| Formula | System | Functional | Remark | Result |
|---|---|---|---|---|
| Si(111) surface with each topmost Si atom capped by one OH | Cl atom (in ClMoO2; bonded to Mo) of the adsorbed product of the step O-H* + MoO2Cl2 → O-MoO2Cl* + HCl, at a coverage of 0.87/nm² | HSE06 ΔSCF on r2SCAN+rVV10 geometries | not checked against measurements; an idealized termination; the product may have lower forms; less sure, as electrons probably drifted into a level that the hole pulls down | Cl 2p3/2 core-level shift with respect to Mo-bound Cl in gaseous MoO2Cl2 -2.30 eV |
| pristine C54 TiSi2(001) | Cl atom (bonded to Ti of the surface) of reacted SiCl4 (split into Cl3Si (on Si and Ti) and Cl (on Ti)), at a coverage of 0.64/nm² | RPBE ΔSCF on r2SCAN+rVV10 geometries | not checked against measurements; the thin slab distorts; the surface is metastable, as it has a lower form; other products may be lower | Cl 2p3/2 binding energy plus the adsorbate-free surface's work function minus the 2p3/2 binding energy of Cl bonded to Si in gaseous SiCl4 -4.85 eV |
| fluorinated monoclinic HfO2(-111) with a surface F density of 18.3 × 10¹⁴ cm⁻² | Cl atom (bonded to Si, and to Hf of the surface) of intact adsorbed SiMe3Cl, at a coverage of 0.76/nm² | r2SCAN ΔSCF on r2SCAN+rVV10 geometries | not checked against measurements; the surface is metastable, as it has a lower form; a bond of the surface opens | ΔBE(Cl 2p3/2) relative to gas-phase (CH3)3SiCl (Cl bonded to Si) 1.48 eV; initial-state part of the Cl 2p3/2 shift (relative to Cl bonded to Si in gaseous SiMe3Cl) 2.89 eV; final-state (screening) part of the Cl 2p3/2 shift (relative to Cl bonded to Si in gaseous SiMe3Cl) -1.41 eV |
| clean Cu(111) | Cl atom (bonded to Ta, and to Cu of the surface; one of 4 alike) of intact adsorbed TaCl5, at a coverage of 1.14/nm² | r2SCAN ΔSCF on r2SCAN+rVV10 geometries | not checked against measurements | shift in chlorine 2p3/2 binding energy, referred to the vacuum level by adding the adsorbate-free surface's work function, from that of Ta-bonded Cl lying 2.32 Å from its heavy neighbor in TaCl5 vapor -1.96 eV; initial-state part of the Cl 2p3/2 shift (relative to Cl bonded to Ta in gaseous TaCl5, 2.32 Å from its heavy neighbour, after adding the adsorbate-free surface's work function) 0.52 eV; final-state (screening) part of the Cl 2p3/2 shift (relative to Cl bonded to Ta in gaseous TaCl5, 2.32 Å from its heavy neighbour, after adding the adsorbate-free surface's work function) -2.48 eV |
| bare anatase TiO2(101) | Cl atom (in Cl2Hf; bonded to Hf, and to Ti of the surface) of the adsorbed product of the step HfCl3* → HfCl2* + Cl* (earlier: HfCl4 dissociates at its bond to Cl), coverage 0.86 per nm² | r2SCAN ΔSCF on r2SCAN+rVV10 geometries | not checked against measurements; the product may have lower forms | Cl 2p3/2 core-level shift with respect to Hf-bound Cl in gaseous HfCl4 -1.88 eV; Cl 2p3/2 BE shift, initial-state part (reference: Cl bonded to Hf in gas-phase HfCl4) -0.42 eV; Cl 2p3/2 final-state shift (screening part only) vs. Hf-bonded Cl in HfCl4(g) -1.46 eV |
| clean NiSi(010) surface (indexed in Pnma with b as the shortest axis) | Cl atom (bonded to W, and to Ni of the surface) of intact adsorbed WOCl4, at a coverage of 0.89/nm² | PBEsol ΔSCF on r2SCAN+rVV10 geometries | not checked against measurements; the thin slab distorts; the surface is metastable, as it has a lower form; at best metastable, as a reacted form is lower | Cl 2p3/2 binding energy plus the adsorbate-free surface's work function minus the 2p3/2 binding energy of Cl bonded to W in gaseous WOCl4 -2.59 eV |
| Ir(111), with a quarter layer of O in fcc hollows (2×2) | Cl atom (bonded to Zr; one of 2 alike) of intact adsorbed ZrCl4, coverage 0.98 per nm² | RPBE ΔSCF on r2SCAN+rVV10 geometries | not checked against measurements | Cl 2p3/2 binding energy plus the adsorbate-free surface's work function minus the 2p3/2 binding energy of Cl bonded to Zr in gaseous ZrCl4 -2.48 eV |
| (101) surface of α-cristobalite SiO2 with a single-silanol density of 4.9 nm⁻² | Cl atom (in Cl2HHfO2; bonded to Hf; one of 2 alike) of the adsorbed product of the step O-HfCl3* + H2O2 → O-HfCl2(OOH)* + HCl (earlier: HfCl4 binds at O-H and loses Cl as HCl), at a coverage of 0.61/nm² | PBEsol ΔSCF on r2SCAN+rVV10 geometries | not checked against measurements; the product may have lower forms | Cl 2p3/2 core-level shift with respect to Hf-bound Cl in gaseous HfCl4 -1.31 eV |